Calculated properties

Rb3Se2O8 (C2, monoclinic) by r2SCAN shifted to the HSE06 gap -> theoretical onset–gap separation (E_onset − E_gap) 0.02 eV, direct optical absorption onset E_onset at 10 μm⁻¹ 2.13 eV, optical absorption coefficient for vertical transitions at a wavelength of 589 nm 0.00 per μm, ideal solar cell efficiency for a 0.5 μm thick absorber with direct absorption only 17.4 %
BiSF (P63mc) by r²SCAN -> effective mass of electrons 0.57 m_0